DFT results

Task: estimate the LDA result for TiSiC<sub>2</sub> [No. 160] (-1% biaxial strain parallel to (0001)).
Answer: energy relative to the unstrained cell 3.100 meV/atom and mean in-plane stress, positive in tension -4.491 GPa

Q: What does PBEsol give for PbSi<sub>5</sub> [No. 12] (-1.2% biaxial strain parallel to (001))?
A: The energy relative to the unstrained cell is 2.952 meV/atom and the mean in-plane stress, positive in tension is -1.748 GPa.

Q: What does r2SCAN give for WBaSe<sub>4</sub> [No. 141] (+1% biaxial strain parallel to (001))?
A: The energy relative to the unstrained cell is 0.854 meV/atom and the mean in-plane stress, positive in tension is 0.358 GPa.

Q: What does LDA give for Ga<sub>2</sub>AlNAs<sub>2</sub> [No. 44] (uniaxial strain ∥ [100]: +2.25%)?
A: The energy relative to the unstrained cell is 4.144 meV/atom and the uniaxial stress, positive in tension is 3.371 GPa.

Task: estimate the PBEsol result for SnSi<sub>2</sub> [No. 119] ((001)-plane biaxial strain: +2%, cell clamped out of plane).
Answer: energy relative to the unstrained cell 9.050 meV/atom and mean in-plane stress, positive in tension 2.978 GPa

Q: What does LDA give for AlInPAs [No. 25] (uniaxial strain ∥ [001]: +0.75%)?
A: The energy relative to the unstrained cell is 0.246 meV/atom and the uniaxial stress, positive in tension is 0.472 GPa.

Task: estimate the SevenNet-l3i5 (machine-learned potential) result for epsilon-Cu3Sn [Pmmn] (-0.8% biaxial strain in the (001) plane).
Answer: energy relative to the unstrained cell 0.557 meV/atom and mean in-plane stress, positive in tension -0.773 GPa

Task: estimate the PBEsol+SOC result for ReO3-type WO<sub>3</sub> (+3.6% biaxial strain parallel to (111)).
Answer: energy relative to the unstrained cell 32.78 meV/atom and mean in-plane stress, positive in tension 10.57 GPa